First-principles data

1. TlCu2Br3 (space group Cmc2_1): r²SCAN+rVV10 modulus of rigidity (G) 7 GPa, Young modulus 18 GPa
2. NaMgAlF6 (space group P2_1): r²SCAN formation energy per atom -3.7 eV per atom
3. LuAuO (space group P4/nmm): optB86b-vdW V/N 17 Å³/atom
4. ScCrS3 (space group Pnma): r²SCAN magnetic moment per atom 0.0 μB per atom